DFT results

A pair made of Al substituting for Hf and Ta substituting for Hf in polar orthorhombic hafnium dioxide in Pca2_1 (charge +1, spin 1/2, about C1 symmetry, nucleus: Hf with 7 O at 2.04 to 2.26 Å, 3.68 Å from the atom with the most spin) was studied in hybrid DFT (HSE06) (remark: the electron may be partly the host's own), where its Voronoi spin population of the atom equals -0.001 electrons and its integrated d spin density inside the atomic PAW sphere equals -0.001 electrons.